We ran HSE06 ΔSCF on r²SCAN+rVV10 geometries on a Cl atom (in ClSi; bonded to Si) of the adsorbed product of the step O-H* + (O)2SiCl2* → (O)3SiCl* + HCl (earlier: SiCl4 binds at O-H and loses Cl as HCl, then the grafted group loses Cl as HCl to another O-H) on amorphous SiO2 with a surface OH density of 4.1 nm⁻² (coverage 0.69 × 10¹⁴ cm⁻²) (remark: not checked against measurements; one small patch, and a learned potential made the glass; the surface is metastable, as it has a lower form; the product may have lower forms) and found that its Cl 2p3/2 binding energy minus that of Cl bonded to Si in gaseous SiCl4 is -0.92 eV.
When a Cl atom (in ClMoO; bonded to Mo, and to Mo of the surface) of reacted MoOCl4 (split into ClMoO (on Mo) and 3 × Cl (on Mo)) on bare Mo(110) (coverage 0.89 per nm²) is calculated with PBEsol ΔSCF on r²SCAN+rVV10 geometries (remark: not checked against measurements; other products may be lower), the Cl 2p3/2 core-electron binding energy shift (ΔCEBE) relative to Cl bound to Mo in an isolated MoOCl4 molecule once the adsorbate-free substrate's work function is added is -2.15 eV.
When a Cl atom (in AlCl2; bonded to Al) of reacted AlCl3 (split into AlCl2 (on Ru) and Cl (on Ru)) on clean Ru(0001) (coverage 0.99 × 10¹⁴ cm⁻²) is calculated with r²SCAN ΔSCF on r²SCAN+rVV10 geometries (remark: not checked against measurements; other products may be lower), the Cl 2p3/2 core-electron binding energy shift (ΔCEBE) relative to Cl bound to Al in an isolated AlCl3 molecule once the adsorbate-free substrate's work function is added is -3.04 eV, the Cl 2p3/2 initial-state shift vs. Al-bound Cl in AlCl3(g), adsorbate-free surface work function added is -0.85 eV and the Cl 2p3/2 BE shift due to final-state effects, referenced to Cl bound to Al in AlCl3 vapor (WF of the adsorbate-free surface added to the BE) is -2.19 eV.
When a Cl atom (bonded to 3 Co of the surface; one of 2 alike) of reacted AlCl3 (split into AlCl (on Co) and 2 × Cl (on Co)) on bare Co(0001) (coverage 1.19 per nm²) is calculated with RPBE ΔSCF on r²SCAN+rVV10 geometries (remark: not checked against measurements; other products may be lower), the Cl 2p3/2 core-electron binding energy shift (ΔCEBE) relative to Cl bound to Al in an isolated AlCl3 molecule once the adsorbate-free substrate's work function is added is -2.89 eV.